Calculated properties

Task: estimate the HSE06 result for NiV2S4 (space group C2/m).
Answer: calculated least direct gap 1.20 eV

Q: What does r2SCAN give for GaOF (space group P41212)?
A: The shear modulus is 31.4 GPa, the Young's modulus is 84.7 GPa, the Poisson ratio is 0.35, the density is 5.20 g/cm³, the hydrostatic bulk modulus is 60.0 GPa and the universal anisotropy index is 5.6.

Task: estimate the r2SCAN result for HoRhSn (space group No. 189).
Answer: nearest neighbours (Rh–Sn) 2.74 Å and nearest neighbours (Ho–Rh) 2.96 Å

Task: estimate the r2SCAN+rVV10 result for Sn3As2Te2S4 (space group R-3m).
Answer: calculated least direct gap with spin-orbit coupling 0.12 eV